DFT results

| crystal | space group | system | functional | remark | result |
|---|---|---|---|---|---|
| (111) CrIr₃ surface | Pm3̄m | 4.4 Å film | HSE06 | doubtful | degree of spin polarisation around E_F 33.10 % |
| Cu₁₅In₄ | P4/mmm | - | HSE12s | - | density of states N(E) averaged over approximately E_F ± 0.4 eV 0.247 states/eV per atom |
| W₂MoTe₆ | P3m1 | neutral Mo antisite on the W site (Mo_W) (site 1 of 2), 36-atom cell | LDA | - | calculated widest DOS gap near the Fermi level E_F 0.863 eV; calculated energy separation between the highest filled and lowest empty states 0.863 eV |
| HfZrPtSe6 | P3m1 | - | r2SCAN+rVV10 | - | calculated widest DOS gap near the Fermi level E_F 0.291 eV; calculated energy separation between the highest filled and lowest empty states 0.291 eV |
| ZnO (zinc oxide) | I4/m | (110)-oriented surface, 17.4 Å film | r2SCAN | - | surface energy per unit area 0.58 J/m^2 |
| (100) In₁₀Sn₄Bi surface | I4/m | 11.2 Å film | r2SCAN+SOC | doubtful | density of states N(E) averaged over approximately E_F ± 0.2 eV 0.316 states/eV per atom |
| KMo₃Te₃ | P6₃/m | - | optB86b-vdW | doubtful: it includes the strain energy of another functional's geometry | formation energy -0.48 eV/atom |
| (100) Cs₂RbMnO₄ surface | Imm2 | 12.5 Å film | PBEsol | - | maximum site-projected spin moment 1.447 Bohr magnetons |
| V₅Au | Cmmm | neutral vanadium antisite on the Au site, 24-atom cell | MGGAC | - | density of states N(E) averaged over approximately E_F ± 0.4 eV 1.023 states/eV per atom |
| (112̄0) K₃LaBr₆ surface | R3̄ | 4.1 Å film | HSE06 | - | surface energy per unit area 0.22 J/m^2 |
| Cd₃Zn₃S₄Se₂ | P1 | neutral interstitial Se (Seᵢ), 36-atom cell, from the pure elements | r2SCAN+rVV10 | doubtful: it includes the strain energy of another functional's geometry | E_f 1.54 eV |
| MgVCo₂ | P4/mmm | - | r2SCAN+rVV10 | doubtful: it includes the strain energy of another functional's geometry | formation energy -0.04 eV/atom |